Computed values

Ag6 Al1 Cu5 (space group Amm2) by OFR2 → mean density of states in a window of roughly ±0.4 eV centred on EF 0.318 states/eV per atom